Calculations on orthorhombic PdPtGe4 (Pnc2, no. 30) with r2SCAN yield an interband imaginary permittivity ε″ at 3 eV of 19 and an interband imaginary permittivity ε″ at 5 eV of 10.
With r2SCAN, we obtain for monoclinic HfZn11Al (C2/m, no. 12) an interband imaginary permittivity ε″ at 3 eV of 27 and an interband imaginary permittivity ε″ at 5 eV of 5.1.